{"formula": "Be2 Li2 P1 Sb1", "sg": "P4mm", "case": "same cell size and shape as Li2Be2PAs", "xc": "M06-2X", "theoretical band gap [eV]": 2.9}
{"formula": "Ca4 Hg1 O5", "sg": "I4/m", "xc": "MACE-MPA-0 (machine-learned potential)", "shear modulus (Hill average) [GPa]": 50.09, "Young's modulus (Hill average) [GPa]": 128.8, "elastic constant C11 [GPa]": 152.6, "elastic constant C12 [GPa]": 72.10, "elastic constant C13 [GPa]": 70.99, "elastic constant C33 [GPa]": 167.5}
{"formula": "CsBiS2", "sg": "R3m", "xc": "DFT (PBEsol)", "volume [Å³/atom]": 30}
{"formula": "N1 Si2 Sr1 Zn2", "sg": "Fmmm", "xc": "HSE06 hybrid DFT", "density of states within about 0.4 eV of the Fermi level [states/eV per atom]": 0.172, "highest zone-centre vibration of the computed cell [cm⁻¹]": 1050}
{"formula": "In2Al3N5", "sg": "R3m", "case": "+2% biaxial strain in the (0001) plane", "xc": "DFT (PBEsol)", "remark": "without LO-TO splitting", "highest zone-center phonon frequency [cm-1]": 802}
{"formula": "B1 I1 N2 Sr2", "sg": "R-3m", "xc": "DFT (PBEsol)", "shear modulus (Hill average) [GPa]": 16.38, "Young's modulus (Hill average) [GPa]": 43.98, "elastic constant C11 [GPa]": 80.71, "elastic constant C12 [GPa]": 36.46, "elastic constant C13 [GPa]": 28.14}
{"formula": "InGaBi2S2", "sg": "Cm", "xc": "r2SCAN+D3(BJ)", "volume [Å³/atom]": 29}
{"formula": "ZrNbAl4", "sg": "F-43m", "case": "-0.5% biaxial strain in the (001) plane", "xc": "PET-OMat-S (machine-learned potential)", "energy relative to the unstrained cell [meV/atom]": 0.729, "mean in-plane stress, positive in tension [GPa]": -1.381}